Calculated properties

Formula; System; Method; Remark; Transition-state destabilization relative to the clean surface, both energies referenced to the gas (positive = less stable) [eV]
the reaction SiH3CH3* → CH3* + SiH3* on Si-terminated MnP-type RhSi(011) (axes b < a < c) precovered with 10.1 F per nm²; 1.58 nm² cell; optB88-vdW//rev-vdW-DF2; "the same calculation in rev-vdW-DF2 missed its lab check on clean surfaces' barriers; the layer has a lower arrangement that the search missed; the saddle has no imaginary mode on a rigid slab; the surface itself rearranges; counts from the reactant's rearranged layer; the top may be too high, as its layer is in a higher form than the reactant's; may include a further rebuilding of the surface; it binds differently on the clean surface"; -0.38
reaction CH3OH* + F* → CH3O* + HF* on Ir(211) precovered with 12.8 F per nm²; in-plane cell area 1.09 nm²; RPBE//rev-vdW-DF2; "the layer rearranges into a higher form than its reference, and a lower one may exist; it binds differently on the clean surface; the clean surface's value is doubtful; the top lies below the separated reactants or products"; 0.74
elementary step Si2H6* → SiH3SiH2* + H* on the F-precovered (5.1 per nm²) Si-terminated PtSi(011) surface, axes b < a < c; in-plane cell area 1.58 nm²; rev-vdW-DF2; "this method missed its lab check on clean surfaces' barriers; it binds differently on the clean surface"; 0.05
Ti(CH3)Cl3* → Ti(CH2)Cl3* + H* on Si-terminated C54-TiSi2(111) with 17.6 Ti/nm² preadsorbed; in-plane cell area 1.36 nm²; r2SCAN+rVV10//rev-vdW-DF2; "the same calculation in rev-vdW-DF2 missed its lab check on clean surfaces' barriers; the program warned about an electronic state; the clean surface was searched harder than the layer; the clean surface's value is doubtful"; -5.17
elementary step W(CH3)6* → W(CH2)(CH3)5* + H* on tetragonal WSi2(112) (Si termination) with CH3 pre-adsorbed at 4.8 per nm²; in-plane cell area 1.24 nm²; optB88-vdW//rev-vdW-DF2; "the same calculation in rev-vdW-DF2 missed its lab check on clean surfaces' barriers; a lower path, on which other bonds change too, may exist; the clean surface's value is doubtful"; 1.74
the reaction SiH4* → SiH3* + H* on Si-terminated NbSi2(10-12) precovered with 6.5 Br per nm²; 1.53 nm² cell; rev-vdW-DF2; "this method missed its lab check on clean surfaces' barriers; the surface itself rearranges; it binds differently on the clean surface"; 1.22
the reaction SiCl4* → SiCl3* + Cl* on Si-terminated CoSi2(111) precovered with 0.7 iPr-dad per nm²; 1.49 nm² cell, iPr-dad: 1,4-diisopropyl-1,4-diazabutadiene; r2SCAN+rVV10//rev-vdW-DF2; "the same calculation in rev-vdW-DF2 missed its lab check on clean surfaces' barriers; the clean surface's cell may differ in width; it binds differently on the clean surface"; -0.05
the reaction HCOOH* → COOH* + H* on Ru(10-15) precovered with 8.9 O per nm²; 1.35 nm² cell; r2SCAN+rVV10//rev-vdW-DF2; "the same calculation in rev-vdW-DF2 missed its lab check on clean surfaces' barriers; the layer rearranges into a higher form than its reference, and a lower one may exist; the search may have missed a lower arrangement of the layer; the clean surface's value is doubtful"; 1.28
Cp2MoH2_ads → CpMoH2_ads + Cp_ads on Mo(110) precovered with 6.8 nm⁻² of O; in-plane cell area 1.75 nm²; optB88-vdW//rev-vdW-DF2; "the same calculation in rev-vdW-DF2 missed its lab check on clean surfaces' barriers; the clean surface was searched harder than the layer"; 0.67
the reaction AlH3(N(CH3)3)* → AlH3* + N(CH3)3* on Al-terminated Al3Ta(110) precovered with 5.7 I per nm²; 1.4 nm² cell; rev-vdW-DF2; "this method missed its lab check on clean surfaces' barriers; the surface itself rearranges; the layer rearranges into a higher form than its reference, and a lower one may exist; only an estimate, as no saddle converged; it binds differently on the clean surface"; 0.55
reaction Sc(Me-amd)3* → Sc(Me-amd)2* + Me-amd* on Al/Sc-terminated Al3Sc(111) precovered with 6.9 H per nm²; 2.03 nm² cell, Me-amd: N,N'-dimethylacetamidinate; r2SCAN+rVV10//rev-vdW-DF2; "the same calculation in rev-vdW-DF2 missed its lab check on clean surfaces' barriers; the layer rearranges into a higher form than its reference, and a lower one may exist; the search may have missed a lower arrangement of the layer; it binds differently on the clean surface"; 0.85
HCHO* → HCO* + H* step on an Rh(111) slab with 2.5 Me-amd per nm² already adsorbed; 1.57 nm² cell, Me-amd: N,N'-dimethylacetamidinate; optB88-vdW//rev-vdW-DF2; "the same calculation in rev-vdW-DF2 missed its lab check on clean surfaces' barriers; the clean surface's cell may differ in width"; -0.14
reaction Si2Cl6* → 2 SiCl3* on Si-terminated tetragonal MoSi2(112) precovered with 3.2 N(CH3)2 per nm²; in-plane cell area 1.24 nm²; rev-vdW-DF2; "this method missed its lab check on clean surfaces' barriers; the clean surface's value is doubtful; DFT didn't follow the whole path; further bonds break past the saddle"; 1.16
reaction Si2H6* → 2 SiH3* on Si-terminated IrSi(011) (axes b < a < c) precovered with 4.4 PF3 per nm²; in-plane cell area 1.57 nm²; RPBE//rev-vdW-DF2; "only an estimate, as no saddle converged; it binds differently on the clean surface; the clean surface's value is doubtful; further bonds break past the saddle"; 1.31
reaction Ru(EtCp)2* → Ru(cyclo[C(CHCH3)CHCHCHCH])(EtCp)* + H* on Al-terminated RuAl(100) precovered with 22.3 Ru per nm²; in-plane cell area 1.61 nm²; rev-vdW-DF2; "this method missed its lab check on clean surfaces' barriers; the search may have missed a lower arrangement of the layer; it binds differently on the clean surface"; -5.68
AlI3* → AlI2* + I* on Al/Ni-terminated NiAl(110) with 3.7 Cp/nm² preadsorbed; in-plane cell area 1.64 nm²; r2SCAN+rVV10//rev-vdW-DF2; "the same calculation in rev-vdW-DF2 missed its lab check on clean surfaces' barriers; the barrier may be too high, as the path starts above the reactants' lowest state; the saddle has no imaginary mode on a rigid slab; it binds differently on the clean surface; the clean surface's cell may differ in width; the clean surface's value is doubtful"; 2.54